First-principles data

1. reaction MoH2Cp2* → MoH2(cyclo[CCHCHCHCH])(Cp)* + H* on Mo(110): harmonic transition-state theory on rev-vdW-DF2 (remark: this method missed its lab check on barriers; it probably has a faster way to split) log10 γ at 300 °C, γ = reaction probability per gas-surface collision 0.0
2. the reaction CH3CH2I* → C2H5* + I* on Rh(111) precovered with 9.9 CO per nm², 1.01 nm² cell: harmonic transition-state theory on optB88-vdW//rev-vdW-DF2 (remark: the same calculation in rev-vdW-DF2 missed its lab check on clean surfaces' barriers; any barrier to entering the layer is left out) log10 γ (reaction probability per gas-phase collision with the surface, no blocking by the layer, 300 °C) -4.6
3. the reaction Sc(MeCp)3* → Sc(cyclo[C(CH2)CHCHCHCH])(MeCp)2* + H* on Al/Sc-terminated Al3Sc(111) precovered with 2.0 (MeCp) per nm², 2.03 nm² cell: harmonic transition-state theory on RPBE//rev-vdW-DF2 (remark: the surface itself rearranges; any barrier to entering the layer is left out; may be too fast, as any rise to the separated fragments isn't counted) log10 γ (reaction probability per gas-phase collision with the surface, no blocking by the layer, 300 °C) -24.1
4. the reaction Ni(CH2CHCH2)2* → Ni(CH2CHCH2)(CH2CCH2)* + H* on Ni-terminated δ-Ni2Si(100) (axes b < a < c) precovered with 8.6 SiCl per nm², 1.05 nm² cell: harmonic transition-state theory on RPBE//rev-vdW-DF2 (remark: the layer has a lower arrangement that the search missed; the surface itself rearranges; the layer rearranges into a higher form than its reference, and a lower one may exist; the barrier may be too low, as DFT didn't follow the whole path) log10 γ (reaction probability per gas-phase collision with the surface, no blocking by the layer, 300 °C) -61.6
5. reaction AlH(CH3)2* → AlH(CH3)* + CH3* on Al-terminated RuAl(100) precovered with 2.5 (EtCp) per nm², simulation cell of 1.61 nm² in the surface plane: harmonic transition-state theory on optB88-vdW//rev-vdW-DF2 (remark: the same calculation in rev-vdW-DF2 missed its lab check on clean surfaces' barriers; the barrier may be too high, as the path starts above the reactants' lowest state; the layer rearranges into a higher form than its reference, and a lower one may exist; the search may have missed a lower arrangement of the layer; the barrier may be too low, as DFT didn't follow the whole path) log10 γ (reaction probability per gas-phase collision with the surface, no blocking by the layer, 300 °C) -8.9
6. the reaction HCHO* → HCO* + H* on Ru(0001) precovered with 1.3 dmbd per nm², 1.59 nm² cell, dmbd: 2,3-dimethylbutadiene: harmonic transition-state theory on rev-vdW-DF2 (remark: this method missed its lab check on clean surfaces' barriers; any barrier to entering the layer is left out) log10 γ (reaction probability per gas-phase collision with the surface, no blocking by the layer, 300 °C) 0.0
7. reaction HI* → H* + I* on Ir(111) precovered with 3.1 acac per nm², 1.61 nm² cell, acac: acetylacetonate: harmonic transition-state theory on RPBE//rev-vdW-DF2 (remark: the layer has a lower arrangement that the search missed; the barrier may be far too high, as the path may not begin at the reactant's lowest pose; the layer rearranges into a higher form than its reference, and a lower one may exist; the search may have missed a lower arrangement of the layer; the saddle is mainly another motion than the bond's breaking) log10 γ (reaction probability per gas-phase collision with the surface, no blocking by the layer, 300 °C) -18.7
8. elementary step Co(CO)4* → Co(CO)3* + CO* on CoSi(100) (Co/Si termination) precovered with 2.6 N(CH3)2 per nm², simulation cell of 1.17 nm² in the surface plane: harmonic transition-state theory on optB88-vdW//rev-vdW-DF2 (remark: the same calculation in rev-vdW-DF2 missed its lab check on clean surfaces' barriers; the barrier may be too high, as the path starts above the reactants' lowest state; the saddle is mainly another motion than the bond's breaking; may be too fast, as any rise to the separated fragments isn't counted) log10 γ (reaction probability per gas-phase collision with the surface, no blocking by the layer, 300 °C) 0.0